{"formula": "hexagonal GdCo5", "sg": "#191", "case": "transition: Curie", "xc": "the spins' linear response (PBE+U, then classical Monte Carlo)", "Curie temperature by linear response [K]": 1132, "measured": "Curie temperature 1030 K"}
{"formula": "L10 FeNi", "case": "transition: Curie", "xc": "PBE linear response, Monte Carlo", "Curie temperature by linear response [K]": 1126, "measured": "Fe0.5Ni0.5 (alloy, γ (disordered fcc), Fm-3m): Curie temperature 790 K"}
{"formula": "Mn2Be17", "sg": "R-3m", "case": "transition: Curie", "xc": "r2SCAN linear response, Monte Carlo", "Curie temperature by linear response [K]": 1474}
{"formula": "rhombohedral ZnNi3O6", "sg": "#146", "case": "transition: Curie", "xc": "r2SCAN+U linear response, Monte Carlo", "Curie temperature by linear response [K]": 84}